Q: What does HSE06 hybrid DFT give for Ca2Sc2O5 (space group No. 62)?
A: The net moment is 0.00 μB per atom.

Q: What does r2SCAN+U give for Mg4CoV3P16O48 (space group No. 2) (remark: the magnetic order is undecided)?
A: The net moment is 0.08 μB per atom.

Task: estimate the r2SCAN+rVV10 result for Ge2NbF9 (space group No. 165).
Answer: net moment 0.00 μB per atom

Q: What does r2SCAN meta-GGA give for CaPoO3 (space group No. 161)?
A: The net moment is 0.00 μB per atom.

Task: estimate the r2SCAN+rVV10 result for RbBi2 (space group Fd-3m).
Answer: net moment 0.00 μB per atom

Task: estimate the DFT (PBEsol) result for Cs3Sc8Th3Se16 (space group No. 166).
Answer: net moment 0.00 μB per atom

Task: estimate the r2SCAN+rVV10 result for Na2ZnSiTe4 (space group I-42m).
Answer: net moment 0.00 μB per atom

Q: What does optB86b-vdW give for 1T-titanium disulphide?
A: The net moment is 0.00 μB per atom.

Q: What does r2SCAN meta-GGA give for MgPH (space group No. 129)?
A: The net moment is 0.00 μB per atom.

Q: What does HSE06 hybrid DFT give for CsY2CuTa4O14 (space group No. 14)?
A: The net moment is 0.00 μB per atom.

Task: estimate the HSE06 hybrid DFT result for SrSn(PO4)2 (space group No. 15).
Answer: net moment 0.00 μB per atom

Task: estimate the r2SCAN meta-GGA result for Sc2Ti2N3 (space group No. 12).
Answer: net moment 0.16 μB per atom

Q: What does r2SCAN+U give for TiVO4 (space group No. 12) (remark: the magnetic order is undecided)?
A: The net moment is 0.17 μB per atom.

Task: estimate the r2SCAN meta-GGA result for LaScS2 (space group No. 166).
Answer: net moment 0.00 μB per atom

Task: estimate the r2SCAN+rVV10 result for BaSrPt (space group F-43m).
Answer: net moment 0.00 μB per atom

Task: estimate the r2SCAN meta-GGA result for Ba4BiSc2O6 (space group No. 139).
Answer: net moment 0.00 μB per atom